DFT results

compound; space group; functional; remark; average nearest-neighbor distance at the 4-coordinate Sb site [angstrom]
In3GaAl2Sb5P; Cm; DFT (r2SCAN); -; 2.738
Ag3SbO4; No. 15; DFT (r2SCAN); -; 1.900
B2SbAs; No. 8; DFT (r2SCAN); -; 2.233
C2H9N4O4Sb; No. 9; HSE06+D3; -; 2.109
Al5GaP4Sb2; No. 8; DFT (r2SCAN); -; 2.600
SrGeSb2O8; C2/m; DFT (r2SCAN); -; 1.889
MgSnSb2O8; C2/m; hybrid DFT (HSE06); -; 1.883
Sb2Ga2SSe5; No. 8; rev-vdW-DF2; -; 2.799
In5BN5Sb; No. 8; DFT (r2SCAN); doubtful: the result may have an error that comes from the set-up or the analysis; 2.808